Calculated properties

* the first transition state in the aqueous oxidation of the Ge-Si bond of GeH(OH)2-SiH3 (a cluster model of SiGe) by H2O2 with HF, 3 further explicit waters, etchant at 1 mol/L, its parts already together, multistep oxidation; at this point: Si-F forms, Ge-Si breaks and 4 H transfers: ωB97M-V/SMD//B3LYP-D4 WBI of the Ge–Si bond to the leaving group 0.84, charge of the central Ge in Knizia's intrinsic atomic orbital scheme 0.88 e, net atomic charge of the leaving Si from IAO population analysis 0.59 e
* clean C54-TiSi2(001) slab, surface Si atom (bonded to 2 Si and 3 Ti, and to O of the adsorbate; level with the adsorbate-free surface's top heavy atom) beside intact adsorbed HCHO, adsorbed at an areal density of 0.64/nm²: r2SCAN ΔSCF on r2SCAN+rVV10 geometries (remark: its lab check passed, but had no case like this; the thin slab distorts; the surface is metastable, as it has a lower form) EB(Si 2p3/2) (EF = 0, calibrated to one experimental line) 99.79 eV, Si 2p3/2 relative binding energy (substrate line set to zero) 0.81 eV, Si 2p3/2 XPS shift due to initial-state effects, measured from the substrate's own peak 0.76 eV, Si 2p3/2 core-level shift from the substrate line (final-state part only) 0.05 eV
* reactant complex of the gas-phase protolysis TaH3Cp2 + HCOOH → TaH2(HCOO)Cp2 + H2, multiplicity: singlet: r2SCAN-D4//ωB97X-D3(BJ) (remark: not checked against measurements) enthalpy relative to the separated reactants at 298 K -40.0 kJ/mol
* adsorbate-free NiAl(110), ordered monolayer of the amine C8H19N (R-NH2 → RNH2*, R = octyl), 2-molecule cell, 3.46 molecules/nm²: BEEF-vdW on rev-vdW-DF2 geometries (remark: this kind of calculation missed its lab check; such changes were mostly too negative) work function change upon coating -2.50 eV
* gaseous InBr3(NCMe), name: (acetonitrile)tribromoindium: G0W0@ωB97X-D3(BJ)//ωB97X-D3(BJ) electron binding energy of occupied level 1, numbered downward from the highest with degenerate levels taken together 10.1 eV
* (101)-oriented α-cristobalite SiO2 with a single-silanol surface concentration of 4.9 × 10¹⁴ cm⁻², W atom (in CH3Cl3W; bonded to C and 3 Cl, and to O of the surface) of the adsorbed product of the step O-WCl4* + AlMe3 → O-WMeCl3* + AlMe2Cl (earlier: WCl5 binds at O-H and loses Cl as HCl), adsorbed at an areal density of 0.61/nm²: r2SCAN ΔSCF on r2SCAN+rVV10 geometries (remark: not checked against measurements; the product may have lower forms; about the mean of a spin-split line; less sure for a transition metal in a compound) ΔBE(W 4f7/2) vs. gas-phase WF6 (reference W bonded to 6 F) -5.33 eV, initial-state component of the W 4f7/2 binding energy shift with respect to W coordinated by 6 F atoms in gaseous WF6 -3.52 eV, final-state effect on the W 4f7/2 core-electron binding energy shift from W bonded to 6 F in gaseous WF6 -1.81 eV
* F-terminated m-HfO2(-111) (18.3 F nm⁻²), C atom (bonded to 3 H and C; one of 2 alike) of intact adsorbed acetone, adsorbed at an areal density of 0.76/nm²: r2SCAN on r2SCAN+rVV10 geometries (remark: the surface is metastable, as it has a lower form; a bond of the surface opens) Q_Bader of C (ground state) -0.09 e, Bader charge of C with the core hole (hole charge included) -1.15 e, increase in the adsorbate's Bader electron population with the core hole (an overestimate of the charge transfer) 0.10, CLS_max − CLS_min for C 1s over like atoms (initial state) 0.11 eV
* α-AlF3(01-12), six-coordinated site, ligand transfer F* + NbCl5 → Cl* + NbFCl4, which hands Cl to a top Al atom (originally bonded to 6 F), periodic surface cell, 1.92 nm² in area: rev-vdW-DF2//r2SCAN+rVV10 (remark: r2SCAN+rVV10 missed its lab check on barriers; a higher saddle may lie on the way; a lower path may exist; a more strongly bound state lies off this path) overall barrier height with desorption, max(Ej − Ei) for state j after state i 1.59 eV